Computed values

W2SSe3, sheet, +3% uniaxial strain in its plane, at right angles to a shortest lattice vector by GGA-PBE (remark: doubtful) → electron affinity χ 3.68 eV
ordered In₀.₅Ga₀.₅Te, two-dimensional crystal by HSE (remark: doubtful) → electron affinity χ 3.65 eV
Bi3SbTe6, sheet by GGA-PBEsol → electron affinity χ 4.41 eV
Mo2 S1 Se3 Te4 W2, two-dimensional crystal by GGA-PBE (remark: doubtful) → electron affinity χ 4.20 eV